1. Cs₄LiFeBr₈ [P4/mmm, #123]: PET-OMat-S (machine-learned potential) lowest optical phonon at the zone centre (negative if imaginary) 19.97 cm⁻¹
2. BiMoN3 [P4mm]: PET-OMat-S (machine-learned potential) lowest optical phonon at the zone centre (negative if imaginary) 42.79 cm⁻¹
3. FePtNi₆ [P4/mmm, #123], [110] axis strained uniaxially by +3%: DFT (PBE) magnetic moment 0.9 μB/atom
4. Ti₄Co₇Ge₃Si₃ [R3m, #160], under biaxial strain of -1% in the (0001) plane: PET-OMat-S (machine-learned potential) energy relative to the unstrained cell 3.051 meV/atom, mean in-plane stress, positive in tension -3.897 GPa